Q: What does r2SCAN give for Y3Ru2Ge3 (Cmcm, no. 63)?
A: The net moment is 0.00 μB per atom.

Q: What does r²SCAN+rVV10 give for NiMn2I2 (P-3m1, no. 164)?
A: The largest atomic moment is 3.99 μB, the magnetisation is 0.00 T, the size of the spin polarisation at Fermi level is 0.0 % and the lead of parallel spins over the best other order is -12 meV per magnetic atom.

Q: What does PBE give for PtSbAs (P213, no. 198)?
A: The net moment is 0.00 μB per atom.

Task: estimate the r2SCAN result for NaMn2AsS (P4mm, no. 99).
Answer: net moment 0.00 μB per atom

Q: What does HSE06 give for CuNbI6 (Amm2)?
A: The calculated least direct gap is 0.56 eV.

Q: What does r2SCAN give for WReSi (Pnma, no. 62) (no spin)?
A: The density is 15.30 g/cm³, the cohesive energy is 6.75 eV/atom and the states at Fermi level is 0.645 per eV per atom.

Q: What does r²SCAN+U give for Fe2OF4 (Amm2, no. 38)?
A: The density is 3.61 g/cm³ and the energy above competing phases is 65 meV/atom.

Q: What does r²SCAN+U give for Cr3F7 (C2/c, no. 15)?
A: The net moment is 0.00 μB per atom.

Q: What does HSEsol give for TlGa2TeCl5 (P-1, no. 2)?
A: The volume is 33.4 Å³ per atom.

Task: estimate the r2SCAN result for Heusler Co2ZrSn (Fm-3m, no. 225).
Answer: shear modulus 87.4 GPa and Young's modulus 222 GPa

Q: What does r²SCAN+rVV10 give for CsLiPtS2 (Fmmm, no. 69)?
A: The volume is 23.4 Å³ per atom.

Task: estimate the r2SCAN result for Ir2CuBe3 (P-3m1) (no spin).
Answer: density 12.69 g/cm³, cohesive energy 5.43 eV/atom and states at Fermi level 0.18 per eV per atom